DFT results

rev-vdW-DF2 gives In2PBr in P-6m2, #187 (under 1 GPa) a calculated min. direct gap of 0.309 eV.